First-principles data

1. vacancy-ordered double perovskite Rb$_{2}$PdBr$_{6}$(111), terminated by RbBr$_{3}$ over Pd: r2SCAN+rVV10 surface energy 0.18 J/m^2
2. CaCrO$_{4}$(110) [I4$_{1}$/amd, tetragonal], terminated by 2 O over CaCr: DFT (r2SCAN) surface energy 0.54 J/m^2